## Rb2Cu2Mo3O12 (space group C2/c)
r2SCAN+U results
Mo–O nearest-neighbor distance: 1.71 Å
Cu–O nearest-neighbor distance: 1.91 Å
Rb–O nearest-neighbor distance: 2.83 Å

## Ga4Ni13Sc6 (space group Im-3m)
DFT (r2SCAN) results
ε′(633 nm): -7.9
Im(ε) at 633 nm: 25

## Tl2PbNiO6 (space group C2)
hybrid DFT (HSE06) results
magnitude of the largest Ni magnetic moment within atomic spheres: 1.69 Bohr magnetons

## CrBa2S4 (space group Pnma)
hybrid DFT (HSE06) results
calculated energy gap: 1.43 eV

## BiB3F12 (space group P6_3/m)
DFT (r2SCAN) results
B–F nearest-neighbor distance: 1.33 Å
Bi–F nearest-neighbor distance: 2.39 Å

## CoMg4 (space group Ibam)
DFT (r2SCAN) results
NN Co–Co separation: 2.55 Å
Mg–Co nearest-neighbor distance: 2.63 Å

## CoYLa3 (space group C2/m)
DFT (r2SCAN) results
electric field gradient V_zz at Y: 5.50 ×10²¹ V/m²
η_Q(Y): 0.60
electric field gradient V_zz at Co: 13.4 ×10²¹ V/m²
η_Q(Co): 0.10
absolute value of the nuclear quadrupole coupling constant of cobalt: 136 MHz
highest NQR transition frequency for Co: 29.2 MHz

## CdBi2S4 (space group C2/m)
r2SCAN+rVV10 shifted to the HSE06 gap results
refractive index at 589 nm nearly normal to the ab plane: 3.63
n (λ = 589 nm, E at 5° to a): 3.71
refractive index n along [010] at λ = 589 nm: 3.88

## Pr2Zn5Sn (space group Cmcm)
DFT (r2SCAN) results
DOS at E_F with SOC: 0.41 per eV per atom

## CrMgBi2O6 (space group P-1)
r2SCAN+U results
avg. Bader charge (Bi): 1.96 e
avg. Bader charge (Mg): 1.76 e
avg. Bader charge (Cr): 2.06 e
avg. Bader charge (O): -1.29 e

## CoAg2Cs3Cl9 (space group P-3m1)
r2SCAN+U+rVV10 results
formation energy per atom: -1.41 eV atom⁻¹

## C10H16N6O6 (space group P2_1/c)
hybrid DFT (HSE06) results
calculated energy gap: 5.34 eV